- the reaction MoBr4(g) + 2 HCOOH(g) → Mo(s) + 2 CO2(g) + 4 HBr(g): RPBE//rev-vdW-DF2 (remark: this method missed its lab check, putting depositions too far uphill) electronic reaction energy ΔEr 0.81 eV, ΔG_rxn (200 °C, each gas at 1 bar) -1.27 eV, ΔG_rxn (300 °C, each gas at 1 bar) -1.61 eV, ΔG_rxn (400 °C, each gas at 1 bar) -1.96 eV
- the reaction 1/2 [RhCl3]2(g) + SiH3CH3(g) → Rh(s) + SiCl3CH3(g) + 3/2 H2(g): rev-vdW-DF2 (remark: this method missed its lab check, putting depositions too far uphill) electronic reaction energy ΔEr -4.32 eV, ΔG_rxn (200 °C, each gas at 1 bar) -4.73 eV, ΔG_rxn (300 °C, each gas at 1 bar) -4.80 eV, ΔG_rxn (400 °C, each gas at 1 bar) -4.88 eV